DFT results

The band of the antisymmetric deformation of CH3 bonded to O (4 modes per cell) at the reacting site after the step N-H* + Si(nPr)(OMe)3 → N-Si(nPr)(OMe)2* + MeOH on β-Si3N4(0001) with surface densities of 6.0 nm⁻² for NH2 and 6.0 nm⁻² for NH (1.5 nm² supercell) was studied in rev-vdW-DF2 (remark: not checked against measurements; the product may have lower forms), where its IR intensity per cell with the field normal to the surface equals 4.5 km/mol. Within r²SCAN+rVV10, the band of the bend of SiH bonded to three Si (4 modes per cell) at the reacting site before the step Br* + H* → HBr(g) (at two bonded surface atoms (Ge-Br and Ge-H)) on Si(110) with adsorbed H covering the rest of the surface (1.3 nm² supercell) (remark: not checked against measurements) is found to have an IR intensity per cell with the field normal to the surface of 1.6 km/mol. The band of the O-H stretch of hydrogen-bonded OH bonded to Si (the 3rd highest in wavenumber of 3 such; one mode per cell) at the reacting site after the step O-H* + SiMe3(OEt) → O-SiMe2(OEt)* + CH4 on amorphous SiO2 surface model (OH coverage = 4.1 nm⁻²) (1.5 nm² supercell) was studied in rev-vdW-DF2 (remark: not checked against measurements; one small patch, and a learned potential made the glass; the product may have lower forms), where its IR intensity per cell with the field normal to the surface equals 89 km/mol. Within DFT-PBEsol, the band of the antisymmetric C-H stretch of CH3 bonded to Si (3 modes per cell) at the reacting site after the step SiMe2(NMe2)2 → SiMe2(NMe2)* + NMe2* on adsorbate-free (-111) face of monoclinic-phase HfO2 (1.3 nm² supercell) (remark: not checked against measurements; the product may have lower forms; rough, from few k-points) is found to have a sum of the two in-plane components of the infrared intensity per cell of 11 km/mol. Within r²SCAN+rVV10, the band of the antisymmetric C-H stretch of CH3 bonded to C (4 modes per cell) at the reacting site before the step O-SiH2(NEt2)* + H2O → O-SiH2(OH)* + HNEt2 (earlier: SiH2(NEt2)2 binds at O-H and loses NEt2 as HNEt2) on amorphous InGaZnO4 surface model (OH coverage = 6.9 nm⁻²) (1.2 nm² supercell) (remark: not checked against measurements; one small patch, and a learned potential made the glass) is found to have an IR intensity per cell with the field normal to the surface of 40 km/mol. The band of the symmetric Ru-C stretch of CH2 bonded to C and three Ru (mixed with the skeletal bend at Ru bonded to C and 9 Ru; 2 modes per cell) at the reacting site after the step ZnEt* → Zn* + Et* (earlier: ZnEt2 dissociates at its bond to Et) on bare Ru(0001) (1.0 nm² cell) was studied in DFT-PBEsol (remark: not checked against measurements; the product may have lower forms), where its IR intensity per cell with the field normal to the surface equals 0.2 km/mol. The band of the bend of OH bonded to Ge (the higher in wavenumber of 2 such; one mode per cell) at the reacting site after the step O-H* + Hf(NEtMe)4 → O-Hf(NEtMe)3* + HNEtMe on Ge(100)-(2×1) surface made up of H–Ge–Ge–OH dimers with all OH groups on one side of the row (1.3 nm² supercell) was studied in rev-vdW-DF2 (remark: not checked against measurements; the product may have lower forms), where its IR intensity per cell with the field normal to the surface equals 10 km/mol.